DFT results

| compound | space group | case | theory | remark | ΔEf [eV/atom] |
|---|---|---|---|---|---|
| Ga5W2 | P4/mbm | - | PBE | doubtful: it includes the strain energy of another functional's geometry | 0.1 |
| WGeSi | I4mm | - | rSCAN | doubtful: it includes the strain energy of another functional's geometry | -0.1 |
| Pb4TlCs3Br12 | Pm | - | PBE | - | -1.3 |
| Si2CGe | P3m1 | - | PBE | doubtful: it includes the strain energy of another functional's geometry | 0.4 |
| ordered LaTa0.5Nb0.5O4 | P2 | - | MACE-MPA-0 (machine-learned potential) | - | -3.4 |
| InAgRb2Cl6 double perovskite | Fm-3m | - | PBE | doubtful: it includes the strain energy of another functional's geometry | -1.4 |
| Sb2Te2Se | - | two-dimensional crystal | PET-OMat-S+D3(BJ) (machine-learned potential) | - | 0.0 |
| In2Al4PAs5 | Pm | - | PBE+D3(BJ) | doubtful: it includes the strain energy of another functional's geometry | -0.3 |
| PdCrSb2 | P-3m1 | - | PBEsol | - | -0.1 |
| thortveitite-type indium digermanate | C2/m | - | PBE | doubtful: it includes the strain energy of another functional's geometry | -1.6 |
| HgCd5S2Se4 | P3m1 | - | PET-MAD-S 1.6 (machine-learned potential) | - | -0.7 |
| Sn6Ge2SSe5Te2 | Pm | - | rev-vdW-DF2 | - | -0.4 |